Calculated properties

We ran DD-PBE0 on HSE06 geometries on the V_Si-Fᵢ complex in 4H-SiC (4H polytype, charge 0, spin 3/2, on the hexagonal site of Si, about Cs symmetry, nucleus: Si with 4 C at 1.83 to 1.90 Å, 1.83 Å from the atom with the most spin, mean of 4 alike) (remark: a state with opposed spins is lower; not HSE06's ground state) and found that its net spin on the atom (in its Voronoi cell) is 0.015 electrons.
We ran HSE06 hybrid DFT on Ge on Si's site next to a vacancy of Si in diamond cubic Si (Fd-3m) (charge -1, spin 3/2, about C3v symmetry, nucleus: Si with 4 Si at 2.36 to 2.37 Å, 3.94 Å from the atom with the most spin, mean of 6 alike) (remark: the ground state is unsure) and found that its net spin on the atom (in its Voronoi cell) is 0.033 electrons, its net s spin on the atom (in its PAW sphere) is 0.003 electrons, its net p spin on the atom (in its PAW sphere) is 0.012 electrons and its net d spin on the atom (in its PAW sphere) is 0.001 electrons.